Computed values

gas-phase dissociation Se(NH2)(OiPr) → Se(OiPr) + NH2
functional: r2SCAN-D4//ωB97X-D3(BJ)
remark: not checked against measurements
bond dissociation energy at 0 K: 2.41 eV

the gas-phase dissociation Si(NMe2)3(OMe) → Si(NMe2)3 + OCH3
functional: PBE0-D3(BJ)//ωB97X-D3(BJ)
remark: not checked against measurements
bond dissociation energy at 0 K: 4.87 eV

the gas-phase dissociation Zn(SiMe3)2 → Zn(SiMe3) + SiMe3
functional: r2SCAN-D4//ωB97X-D3(BJ)
remark: not checked against measurements
bond dissociation energy at 0 K: 2.52 eV

vapor-phase elimination of atomic H from GeH₃(OH) to give GeH₂(OH)
functional: B2GP-PLYP-D3(BJ)//ωB97X-D3(BJ)
remark: not checked against measurements
bond dissociation energy at 0 K: 3.46 eV

gas-phase dissociation Hf(vinyl)Cl3 → HfCl3 + C2H3
functional: PBE0-D3(BJ)//ωB97X-D3(BJ)
remark: not checked against measurements
bond dissociation energy at 0 K: 3.65 eV

gas-phase dissociation tBuCOOH → tBu + HOCO, parent molecule: pivalic acid
functional: B2GP-PLYP-D3(BJ)//ωB97X-D3(BJ)
remark: not checked against measurements
bond dissociation energy at 0 K: 3.76 eV

MoCl + OH dissociation channel of the isolated MoCl(OH) molecule
functional: B2GP-PLYP-D3(BJ)//ωB97X-D3(BJ)
remark: not checked against measurements
bond dissociation energy at 0 K: 4.09 eV

vapor-phase elimination of atomic H from CH₃I to give CH₂I
functional: B2GP-PLYP-D3(BJ)//ωB97X-D3(BJ)
remark: not checked against measurements
bond dissociation energy at 0 K: 4.21 eV

gas-phase dissociation SbMe2(NCO) → SbMe2 + NCO
functional: B2GP-PLYP-D3(BJ)//ωB97X-D3(BJ)
remark: not checked against measurements
bond dissociation energy at 0 K: 3.64 eV

gas-phase dissociation PbMe4 → PbMe3 + CH3
functional: CCSD(T)//ωB97X-D3(BJ)
remark: not checked against measurements
bond dissociation energy at 0 K: 2.48 eV

the gas-phase dissociation NH2Br → NH2 + Br
functional: B2GP-PLYP-D3(BJ)//ωB97X-D3(BJ)
remark: not checked against measurements
bond dissociation energy at 0 K: 2.03 eV

vapor-phase elimination of atomic O from TeOCl₂ to give TeCl₂
functional: B2GP-PLYP-D3(BJ)//ωB97X-D3(BJ)
remark: not checked against measurements
bond dissociation energy at 0 K: 3.70 eV

RhF₂ + NH₂ dissociation channel of the isolated RhF₂(NH₂) molecule
functional: ωB97M-V//ωB97X-D3(BJ)
remark: not checked against measurements; a ground state's spin is unsure
bond dissociation energy at 0 K: 1.79 eV

vapor-phase elimination of atomic Br from SbOBr to give SbO
functional: CCSD(T)//ωB97X-D3(BJ)
remark: not checked against measurements
bond dissociation energy at 0 K: 2.81 eV

FeCl₂ + CO dissociation channel of the isolated FeCl₂(CO) molecule
functional: r2SCAN-D4//ωB97X-D3(BJ)
remark: not checked against measurements
bond dissociation energy at 0 K: 0.76 eV

vapor-phase elimination of atomic F from GeOF to give GeO
functional: PBE0-D3(BJ)//ωB97X-D3(BJ)
remark: not checked against measurements
bond dissociation energy at 0 K: 2.69 eV

the gas-phase dissociation SiMe3(OCH2CF3) → SiMe3 + OCH2CF3
functional: B2GP-PLYP-D3(BJ)//ωB97X-D3(BJ)
remark: not checked against measurements
bond dissociation energy at 0 K: 5.15 eV

gas-phase dissociation Mo(iPr)Cl5 → MoCl5 + iPr
functional: PBE0-D3(BJ)//ωB97X-D3(BJ)
remark: not checked against measurements
bond dissociation energy at 0 K: 0.42 eV

vapor-phase elimination of atomic I from GaFI₂ to give GaFI
functional: PBE0-D3(BJ)//ωB97X-D3(BJ)
remark: not checked against measurements
bond dissociation energy at 0 K: 2.82 eV

the gas-phase dissociation MnO → Mn + O
functional: CCSD(T)//ωB97X-D3(BJ)
remark: not checked against measurements; some of this molecule's thresholds have a large triples correction
bond dissociation energy at 0 K: 3.70 eV

gas-phase dissociation Fe(CO)4(NCMe) → Fe(CO)4 + MeCN, NCMe: acetonitrile
functional: PBE0-D3(BJ)//ωB97X-D3(BJ)
remark: not checked against measurements; the double hybrid and the other functionals disagree; a ground state's spin is unsure
bond dissociation energy at 0 K: 0.93 eV

the gas-phase dissociation CrCl4 → CrCl3 + Cl
functional: B2GP-PLYP-D3(BJ)//ωB97X-D3(BJ)
remark: not checked against measurements
bond dissociation energy at 0 K: 2.79 eV

vapor-phase elimination of atomic F from GaHFCl to give GaHCl
functional: PBE0-D3(BJ)//ωB97X-D3(BJ)
remark: not checked against measurements
bond dissociation energy at 0 K: 5.27 eV

vapor-phase elimination of atomic N from CH₂CN to give CH₂C, parent molecule: cyanomethyl radical
functional: ωB97M-V//ωB97X-D3(BJ)
remark: not checked against measurements
bond dissociation energy at 0 K: 6.38 eV